Relaxed structures from a DFT study of Te on P's site at the P core of the 90° Shockley partial in InP (F-43m)

They can include metastable forms and reference structures, such as a clean host or a free molecule. Learned potentials proposed many of the starting structures, and made any amorphous part.

The defect in the dipole's cell (In288P287Te, charge -1), relaxed in r2SCAN:
576
Lattice="20.4103 -20.5032 0.021 22.9027 20.5032 -0.0398 0 0 16.707" pbc="T T T"
P 11.411 -10.681 0.013
P 25.874 -10.65 0.005
In 21.089 -9.827 0.007
In 28.278 -9.812 0.003
P 21.125 -7.271 0.014
P 28.305 -7.264 0.019
In 8.95 -6.365 0.011
In 23.534 -6.409 0.015
In 30.708 -6.43 0.035
P 23.654 -3.855 0.024
P 30.782 -3.884 0.044
P 8.85 -3.811 0.01
P 16.472 -3.849 0
In 18.917 -2.995 0.011
In 26.058 -2.984 0.017
P 19.334 -0.461 0.005
In 8.182 0.408 0.032
In 21.736 0.431 -0.001
P 36.906 2.938 -0.005
P 22.04 2.982 0.013
P 14.993 3.103 -0.01
In 17.369 3.895 0.006
In 24.45 3.857 0.033
P 31.876 6.324 0.029
P 17.438 6.437 0.01
P 24.592 6.418 0.007
In 34.299 7.233 -0.024
In 19.827 7.28 0.003
In 27.002 7.299 0.031
P 12.646 9.792 -0.011
P 19.841 9.83 -0.001
P 27.046 9.852 -0.002
In 15.04 10.628 0.029
In 22.233 10.696 -0.012
In 29.474 10.686 0
P 29.44 13.248 -0.024
P 22.184 13.252 -0.029
In 17.391 14.024 -0.016
In 24.586 14.109 -0.033
P 3.541 -0.439 0.057
P 26.356 -0.441 0.064
P 29.323 2.928 0.071
In 31.815 3.728 0.094
P 15.008 13.172 0.071
In 33.177 -3.078 0.23
In 14.531 0.592 0.204
P 33.915 -0.599 0.787
In 12.043 0.597 1.469
P 35.975 -0.632 1.694
P 12.746 -3.723 1.931
In 12.669 -6.301 2.028
P 29.941 -0.475 2.037
In 40.893 0.452 2.028
P 11.415 3.04 2.019
In 6.755 3.9 2.031
In 9.065 7.285 2.036
P 20.855 16.638 2.039
In 23.237 17.512 2.035
P 22.876 20.058 2.038
P 17.641 -17.505 2.077
In 20.046 -16.643 2.086
P 19.919 -14.091 2.088
P 27.083 -14.058 2.07
In 15.025 -13.273 2.087
In 22.324 -13.237 2.092
P 15.031 -10.693 2.088
P 22.288 -10.682 2.093
P 29.449 -10.679 2.086
In 31.861 -9.901 2.096
In 10.212 -9.768 2.106
In 17.459 -9.83 2.095
In 24.688 -9.816 2.097
P 31.848 -7.369 2.103
P 17.507 -7.264 2.105
P 24.721 -7.264 2.1
P 10.228 -7.181 2.096
In 19.934 -6.412 2.104
In 27.124 -6.414 2.101
P 20.072 -3.854 2.118
P 27.219 -3.861 2.099
P 5.226 -3.813 2.095
In 36.508 -3.137 2.065
In 22.495 -2.979 2.113
In 29.62 -3.022 2.107
In 7.647 -2.911 2.136
In 15.271 -2.934 2.067
P 15.887 -0.447 2.125
P 22.818 -0.43 2.133
In 4.789 0.434 2.123
In 18.259 0.417 2.123
In 25.223 0.464 2.127
P 4.393 2.979 2.065
P 18.491 2.973 2.097
P 25.667 3.001 2.114
In 35.526 3.711 2.054
In 20.879 3.849 2.109
In 28.13 3.841 2.139
In 13.778 3.94 2.053
P 35.501 6.312 2.054
P 20.999 6.407 2.094
P 28.223 6.411 2.105
P 13.836 6.472 2.087
In 30.668 7.229 2.118
In 16.241 7.258 2.097
In 23.397 7.282 2.096
P 16.246 9.801 2.109
P 23.433 9.842 2.081
P 30.703 9.815 2.086
In 18.634 10.658 2.089
In 25.838 10.713 2.085
P 18.592 13.207 2.078
P 25.81 13.271 2.063
In 20.974 14.084 2.064
In 28.228 14.131 2.066
In 34.226 -6.534 2.202
P 33.015 2.859 2.219
P 7.241 -0.374 2.251
P 34.163 -3.998 2.358
In 32.291 0.377 2.539
P 12.307 -0.421 3.857
In 37.105 0.423 3.911
P 39.591 -0.435 4.023
In 11.639 -2.886 4.089
In 1.156 0.437 4.144
In 28.813 0.406 4.107
P 14.908 2.969 4.129
P 36.853 2.968 4.113
P 7.87 3.107 4.143
In 39.29 3.838 4.109
In 10.26 3.942 4.118
P 10.254 6.482 4.127
In 34.303 7.232 4.148
P 29.508 13.317 4.148
In 24.576 14.101 4.149
P 24.449 16.654 4.129
In 19.646 17.528 4.105
P 21.239 -17.517 4.171
In 23.636 -16.656 4.179
P 16.279 -14.104 4.168
P 23.511 -14.103 4.179
In 18.699 -13.247 4.173
In 25.905 -13.246 4.177
P 11.417 -10.683 4.185
P 18.677 -10.687 4.177
P 25.856 -10.696 4.183
In 28.254 -9.868 4.18
In 13.831 -9.772 4.167
In 21.092 -9.831 4.181
P 21.139 -7.273 4.185
P 28.249 -7.33 4.19
P 13.855 -7.188 4.151
In 30.663 -6.592 4.194
In 16.305 -6.371 4.189
In 23.546 -6.403 4.186
In 9.029 -6.236 4.187
P 30.63 -4.073 4.178
P 37.715 -3.906 4.16
P 16.415 -3.808 4.203
P 23.68 -3.848 4.191
P 9.063 -3.631 4.195
In 3.948 -2.988 4.175
In 18.881 -2.975 4.203
In 26.087 -2.985 4.186
P 3.555 -0.445 4.17
P 26.411 -0.435 4.189
In 14.701 0.396 4.202
In 21.71 0.441 4.247
P 29.345 2.938 4.212
P 22.06 2.989 4.197
In 17.296 3.822 4.174
In 24.475 3.873 4.194
P 31.874 6.342 4.224
P 17.405 6.379 4.183
P 24.602 6.434 4.185
In 19.796 7.247 4.18
In 12.652 7.286 4.177
In 27.02 7.3 4.183
P 12.643 9.822 4.182
P 19.827 9.801 4.173
P 27.073 9.866 4.168
In 15.052 10.61 4.203
In 22.219 10.678 4.169
In 29.499 10.737 4.162
P 15.034 13.146 4.238
P 22.179 13.234 4.152
In 17.397 14.043 4.166
P 19.298 -0.439 4.274
In 31.844 3.754 4.304
In 32.923 -3.131 4.438
In 8.36 0.591 4.381
P 32.241 -0.641 5.062
In 10.84 0.59 5.658
P 30.201 -0.627 6
P 36.177 -0.501 6.054
In 40.834 0.433 6.118
P 17.613 -17.516 6.236
In 36.516 -3.052 6.228
P 11.423 3.038 6.183
In 35.642 3.839 6.244
In 13.812 3.858 6.234
In 28.118 3.853 6.246
P 13.829 6.413 6.25
P 35.561 6.403 6.234
In 9.066 7.281 6.229
In 25.835 10.7 6.249
P 18.6 13.194 6.243
P 25.801 13.256 6.237
In 20.974 14.095 6.233
In 28.218 14.108 6.232
P 20.848 16.653 6.196
In 23.231 17.527 6.211
P 22.865 20.076 6.179
In 20.027 -16.658 6.253
P 19.908 -14.101 6.263
P 27.082 -14.063 6.28
In 15.076 -13.222 6.257
In 22.316 -13.246 6.268
P 15.055 -10.655 6.251
P 22.282 -10.688 6.272
P 29.451 -10.678 6.272
In 31.857 -9.879 6.296
In 10.216 -9.765 6.271
In 17.482 -9.814 6.264
In 24.681 -9.823 6.268
P 17.531 -7.255 6.261
P 24.712 -7.27 6.278
P 31.849 -7.343 6.304
P 10.228 -7.179 6.273
In 34.243 -6.541 6.339
In 19.957 -6.405 6.273
In 27.118 -6.441 6.282
In 12.668 -6.302 6.263
P 20.104 -3.85 6.274
P 27.197 -3.888 6.285
P 5.206 -3.844 6.256
P 12.733 -3.719 6.272
In 29.598 -3.122 6.259
In 22.531 -2.978 6.286
In 7.615 -2.919 6.261
In 15.236 -2.917 6.313
P 6.995 -0.433 6.315
P 22.931 -0.436 6.298
In 4.63 0.429 6.294
In 18.079 0.431 6.345
In 25.34 0.458 6.3
P 4.383 2.985 6.256
P 18.46 2.974 6.273
P 25.674 3.007 6.282
In 20.861 3.846 6.271
In 6.755 3.892 6.26
P 20.988 6.405 6.271
P 28.225 6.419 6.27
In 16.227 7.234 6.271
In 23.388 7.278 6.267
In 30.657 7.272 6.28
P 16.246 9.779 6.284
P 23.428 9.836 6.259
P 30.698 9.845 6.257
In 18.633 10.645 6.259
P 34.205 -4.001 6.418
P 15.625 -0.379 6.435
P 33.226 2.932 6.387
In 33.882 0.442 6.69
P 10.569 -0.436 8.033
In 37.386 0.395 8.11
P 21.22 -17.518 8.347
P 16.29 -14.088 8.348
In 13.848 -9.796 8.347
P 13.895 -7.227 8.326
P 37.72 -3.939 8.297
In 11.266 -2.903 8.262
P 39.773 -0.454 8.251
P 26.638 -0.436 8.301
In 1.116 0.431 8.344
In 29.134 0.396 8.297
P 36.907 2.934 8.298
P 7.928 2.983 8.326
P 29.406 2.959 8.287
P 14.99 3.106 8.347
In 10.287 3.897 8.283
In 24.449 3.867 8.349
In 39.311 3.855 8.298
P 10.25 6.443 8.311
In 12.65 7.254 8.337
In 27.005 7.297 8.342
In 34.321 7.258 8.328
P 27.047 9.85 8.342
In 22.23 10.701 8.345
P 29.44 13.25 8.331
P 22.183 13.256 8.329
In 17.397 14.018 8.326
In 24.585 14.112 8.326
P 24.459 16.667 8.303
In 19.656 17.492 8.291
In 23.616 -16.654 8.358
P 23.513 -14.095 8.357
In 18.709 -13.234 8.354
In 25.896 -13.195 8.352
P 11.42 -10.662 8.364
P 18.682 -10.673 8.357
P 25.875 -10.648 8.358
In 21.098 -9.819 8.361
In 28.279 -9.811 8.357
P 21.144 -7.26 8.366
P 28.308 -7.26 8.372
In 8.95 -6.364 8.363
In 16.337 -6.395 8.355
In 23.556 -6.395 8.371
In 30.715 -6.438 8.388
P 30.793 -3.879 8.374
P 8.85 -3.81 8.366
P 16.481 -3.842 8.354
P 23.706 -3.835 8.375
In 3.967 -2.975 8.351
In 18.928 -2.988 8.368
In 26.125 -2.972 8.386
P 19.35 -0.453 8.366
P 3.539 -0.438 8.414
In 8.182 0.408 8.389
In 21.757 0.434 8.367
P 22.042 2.988 8.36
In 31.885 3.803 8.42
In 17.363 3.903 8.366
P 17.433 6.444 8.366
P 24.591 6.424 8.358
P 31.89 6.376 8.358
In 19.821 7.287 8.359
P 12.642 9.794 8.355
P 19.838 9.836 8.356
In 15.046 10.601 8.371
In 29.474 10.689 8.35
P 15.022 13.139 8.399
In 33.205 -3.116 8.575
In 14.522 0.597 8.564
P 33.996 -0.644 9.065
In 12.039 0.599 9.828
P 36.03 -0.653 10.01
In 28.051 3.891 10.243
P 12.749 -3.718 10.283
P 17.629 -17.506 10.424
In 20.037 -16.645 10.438
P 19.918 -14.091 10.441
P 27.081 -14.056 10.425
In 15.049 -13.254 10.439
In 22.324 -13.235 10.445
P 15.047 -10.676 10.441
P 22.294 -10.678 10.447
P 29.445 -10.674 10.443
In 17.474 -9.818 10.448
P 10.231 -7.173 10.449
In 12.673 -6.295 10.381
In 36.542 -3.162 10.399
In 15.274 -2.929 10.419
P 30.153 -0.492 10.428
P 22.95 -0.427 10.444
In 25.412 0.418 10.397
In 40.858 0.447 10.372
P 4.391 2.98 10.421
P 11.413 3.042 10.376
P 25.662 2.986 10.428
In 35.6 3.74 10.381
In 6.752 3.902 10.386
In 13.775 3.943 10.411
P 35.531 6.338 10.403
P 20.997 6.413 10.448
P 28.237 6.43 10.426
P 13.835 6.475 10.445
In 9.063 7.289 10.392
In 23.394 7.287 10.443
P 23.432 9.845 10.436
P 30.708 9.822 10.439
In 18.629 10.663 10.444
In 25.841 10.706 10.435
P 18.585 13.213 10.432
P 25.81 13.265 10.419
In 20.967 14.089 10.418
In 28.227 14.129 10.423
P 20.843 16.644 10.39
In 23.227 17.515 10.389
P 22.852 20.06 10.386
In 31.851 -9.882 10.458
In 10.218 -9.758 10.457
In 24.694 -9.81 10.452
P 17.523 -7.253 10.457
P 24.735 -7.256 10.456
P 31.834 -7.348 10.477
In 34.241 -6.595 10.531
In 19.951 -6.402 10.456
In 27.139 -6.4 10.462
P 5.223 -3.815 10.452
P 20.103 -3.842 10.466
P 27.273 -3.845 10.47
In 22.533 -2.97 10.46
In 29.701 -3.035 10.493
In 7.645 -2.912 10.491
P 15.889 -0.442 10.477
In 4.785 0.434 10.48
In 18.26 0.424 10.475
P 33.112 2.916 10.506
P 18.495 2.981 10.45
In 20.885 3.857 10.457
In 30.693 7.239 10.457
In 16.239 7.262 10.456
P 16.242 9.804 10.469
P 34.225 -4.081 10.646
P 7.238 -0.374 10.607
In 32.587 0.409 10.882
P 12.308 -0.421 12.213
In 37.064 0.399 12.291
In 11.639 -2.885 12.443
P 39.571 -0.436 12.378
P 21.231 -17.516 12.524
In 23.63 -16.654 12.533
P 16.279 -14.111 12.523
P 23.512 -14.1 12.533
In 18.699 -13.25 12.529
In 25.906 -13.237 12.531
P 11.435 -10.653 12.54
P 18.68 -10.689 12.531
P 25.864 -10.686 12.538
In 13.849 -9.754 12.52
In 21.094 -9.832 12.536
In 28.26 -9.843 12.537
P 21.142 -7.275 12.539
P 13.864 -7.174 12.503
In 16.315 -6.362 12.539
In 23.55 -6.408 12.544
In 9.029 -6.237 12.542
P 23.688 -3.856 12.546
P 37.708 -3.906 12.526
P 16.426 -3.8 12.55
P 9.063 -3.632 12.549
In 3.939 -2.987 12.529
In 18.894 -2.968 12.543
P 26.458 -0.468 12.537
P 3.541 -0.445 12.522
In 1.137 0.436 12.494
In 21.765 0.432 12.545
P 14.912 2.97 12.482
P 22.077 2.986 12.535
P 36.85 2.955 12.473
P 7.87 3.107 12.497
In 17.3 3.828 12.529
In 39.285 3.826 12.467
In 10.258 3.945 12.474
In 24.491 3.868 12.535
P 17.404 6.386 12.542
P 24.603 6.426 12.528
P 10.253 6.485 12.481
In 12.649 7.293 12.531
In 19.796 7.251 12.536
In 27.018 7.283 12.525
In 34.353 7.274 12.503
P 12.64 9.829 12.536
P 19.824 9.806 12.529
P 27.078 9.852 12.515
In 22.216 10.68 12.524
In 29.502 10.73 12.52
P 22.172 13.237 12.507
P 29.509 13.311 12.503
In 17.387 14.046 12.524
In 24.572 14.099 12.502
P 24.439 16.652 12.483
In 19.637 17.529 12.463
P 28.265 -7.303 12.552
In 30.664 -6.492 12.568
P 30.714 -3.977 12.604
In 26.102 -3.011 12.566
P 19.337 -0.435 12.6
In 28.96 0.057 12.63
In 14.702 0.398 12.554
Te 29.415 2.945 12.57
P 31.92 6.401 12.579
In 15.049 10.614 12.567
P 15.025 13.147 12.606
In 33.088 -3.076 12.695
In 8.36 0.591 12.735
In 32.189 3.857 12.674
P 32.571 -0.673 13.092
In 10.84 0.591 14.011
P 36.261 -0.5 14.501
In 40.812 0.426 14.479
P 11.425 3.039 14.535
P 22.851 20.076 14.534
P 17.602 -17.52 14.6
In 20.019 -16.663 14.61
P 19.906 -14.104 14.619
P 27.082 -14.061 14.632
In 15.077 -13.225 14.613
In 22.314 -13.247 14.622
P 15.054 -10.658 14.605
P 22.283 -10.689 14.627
P 29.452 -10.673 14.625
In 31.854 -9.86 14.646
In 10.218 -9.766 14.63
In 17.481 -9.816 14.617
In 24.683 -9.818 14.623
P 17.526 -7.258 14.614
P 24.718 -7.266 14.636
P 10.229 -7.18 14.627
In 19.951 -6.409 14.624
In 27.122 -6.412 14.642
In 12.67 -6.301 14.617
P 20.092 -3.854 14.621
P 5.204 -3.845 14.606
P 12.736 -3.718 14.624
In 36.52 -3.05 14.611
In 22.517 -2.986 14.63
In 7.613 -2.92 14.613
P 22.907 -0.443 14.629
In 4.627 0.428 14.643
In 25.321 0.428 14.637
P 4.382 2.985 14.607
P 18.473 2.971 14.62
P 25.641 2.992 14.645
In 20.877 3.837 14.618
In 35.671 3.824 14.632
In 6.754 3.894 14.612
In 13.815 3.858 14.585
P 13.831 6.413 14.6
P 20.994 6.398 14.62
P 35.566 6.394 14.595
P 28.22 6.46 14.639
In 16.226 7.243 14.631
In 9.066 7.287 14.582
In 23.395 7.269 14.622
P 23.43 9.828 14.608
P 30.702 9.835 14.615
In 18.63 10.65 14.617
In 25.839 10.688 14.602
P 18.591 13.199 14.604
P 25.802 13.246 14.586
In 20.966 14.098 14.59
In 28.217 14.105 14.585
P 20.836 16.656 14.558
In 23.221 17.527 14.566
P 31.846 -7.326 14.658
In 34.236 -6.51 14.708
P 27.24 -3.868 14.663
In 15.241 -2.916 14.661
In 29.627 -2.947 14.676
P 30.178 -0.486 14.738
P 6.992 -0.434 14.666
In 18.1 0.427 14.675
In 30.677 7.258 14.665
P 16.241 9.789 14.651
P 34.202 -3.979 14.787
P 15.64 -0.379 14.779
P 33.268 2.899 14.805
In 33.885 0.355 14.946
In 28.015 3.934 14.858
P 10.57 -0.437 16.384
In 37.408 0.408 16.543
In 11.268 -2.904 16.615
P 39.79 -0.454 16.638
In 28.785 0.365 16.616
In 10.288 3.898 16.634
P 21.221 -17.52 16.7
In 23.616 -16.655 16.71
P 16.286 -14.089 16.707
P 23.513 -14.097 16.711
In 18.705 -13.238 16.71
In 25.895 -13.196 16.705
P 18.674 -10.678 16.712
In 13.838 -9.808 16.7
P 13.888 -7.237 16.68
In 16.329 -6.402 16.707
P 37.71 -3.936 16.686
In 3.967 -2.976 16.701
In 1.117 0.429 16.692
P 7.929 2.983 16.676
In 39.309 3.856 16.669
P 10.252 6.444 16.661
In 12.653 7.253 16.686
P 24.46 16.664 16.651
In 19.649 17.492 16.662
